According to r2SCAN+rVV10, a VN(001)/P4mm-BaTiO3(001)/VN(001) capacitor under short-circuit boundary conditions (16 cation planes thick, ending in TiO2 below and BaO above, rock-salt VN strained to fit the film, abrupt single-domain model, polarized toward the top interface, planes counted from the interface that the polarization points away from) (remark: not checked against measurements) has a local density of states at the Fermi energy in cation plane 13 of 0.063 per eV per cation, a local density of states at the Fermi energy in cation plane 14 of 0.00086 per eV per cation, a local density of states at the Fermi energy in cation plane 15 of 0.065 per eV per cation and a local density of states at the Fermi energy in cation plane 16 of 0.023 per eV per cation. According to r2SCAN+rVV10, a shorted PbTiO3-based FeCAP (P4mm phase, (001) orientation) with Al(001) electrodes (16 cation planes thick, ending in TiO2 below and PbO above, fcc Al strained to fit the film, abrupt single-domain model, polarized away from the top interface, planes counted from the interface that the polarization points away from) (remark: not checked against measurements; an electrode reconstructed) has a local density of states at the Fermi energy in cation plane 13 of 0.0087 per eV per cation, a local density of states at the Fermi energy in cation plane 14 of 0.86 per eV per cation, a local density of states at the Fermi energy in cation plane 15 of 0.032 per eV per cation and a local density of states at the Fermi energy in cation plane 16 of 0.69 per eV per cation.